DFT results

Mo6BiSe8 [R-3], S substituting for Se (4-fold site), 1 in 16 by HSE06 (remark: doubtful: it includes the strain energy of another functional's geometry) => substitution energy -0.25 eV